First-principles data

rutile GeO2 (P42/mnm), (100) surface, 8.9 Å film / rSCAN / ionization potential (IP): 9.0 eV
SrPb2Sn3O6, 2D form / PBE (remark: doubtful) / ionization potential (IP): 3.1 eV